Compound  Symmetry  System  Method  Remark  Surface energy [J/m²]
ZnPd₅P(001)  P4/mmm, #123  -  r2SCAN meta-GGA  -  1.43
ordered inverse spinel TiMg₂O₄(001)  -  -  r2SCAN meta-GGA  may be polar  1.98
RaSc(BO3)F2  P-62c  (11-24) surface  r2SCAN meta-GGA  perhaps lowered by a distortion  0.67
ZnNiY(213̄1)  P6̄2m, #189  ISPIN = 1  r2SCAN meta-GGA  -  1.38